Simulation summary

formula; space group; functional; direction-averaged hole mass m_h (harmonic mean) [m₀]
Y2Sc3InN6; C2/m; r2SCAN meta-GGA; 0.624
AlInGa2S6; R3; SCAN; 0.629